We ran DFT (r2SCAN) on pyrochlore neodymium ruthenate and found that its first moment of the normalized phonon density of states is 335 cm^-1, its Debye temperature from the first moment of the phonon density of states is 642 K, its maximum phonon gap width Δω$_{max}$ is 0 cm^-1, its zero-point vibrational energy (ZPVE) is 62.2 meV/atom and its c$_{V}$(298 K) is 0.358 J/g·K.
We ran r²SCAN+rVV10 on barium tritelluride in P-42$_{1}$m, no. 113 and found that its average phonon frequency of the Ba atoms is 69 cm^-1 and its average phonon frequency of the Te atoms is 90 cm^-1.
We ran DFT (r2SCAN) on Ag2Cu2TiS4 in I-42m and found that its average phonon frequency of the Ag atoms is 71 cm^-1, its average phonon frequency of the Cu atoms is 127 cm^-1, its average phonon frequency of the Ti atoms is 295 cm^-1 and its average phonon frequency of the S atoms is 260 cm^-1.
We ran DFT (r2SCAN) on magnesium fluoride in I4$_{1}$/amd, no. 141 and found that its average phonon frequency of the Mg atoms is 354 cm^-1 and its average phonon frequency of the F atoms is 309 cm^-1.
When zincblende beryllium selenide in F-43m, no. 216 is calculated with DFT (r2SCAN), the average phonon frequency of the Be atoms is 479 cm^-1 and the average phonon frequency of the Se atoms is 172 cm^-1.
When ZnWN2 in P63mc is calculated with DFT (r2SCAN), the first moment of the normalized phonon density of states is 395 cm^-1, the Debye temperature from the first moment of the phonon density of states is 757 K, the maximum phonon gap width Δω$_{max}$ is 172 cm^-1, the zero-point vibrational energy (ZPVE) is 73.4 meV/atom and the c$_{V}$(298 K) is 0.261 J/g·K.
When copper magnesium oxide (CuMg$_{5}$O$_{6}$) in C2/m, no. 12 is calculated with DFT (r2SCAN), the average phonon frequency of the Cu atoms is 201 cm^-1, the average phonon frequency of the Mg atoms is 345 cm^-1 and the average phonon frequency of the O atoms is 434 cm^-1.
When copper nickel iridium oxide (CuNi$_{2}$IrO$_{6}$) in R3, no. 146 is calculated with r²SCAN+U, the average phonon frequency of the Cu atoms is 203 cm^-1, the average phonon frequency of the Ni atoms is 239 cm^-1, the average phonon frequency of the Ir atoms is 195 cm^-1 and the average phonon frequency of the O atoms is 443 cm^-1.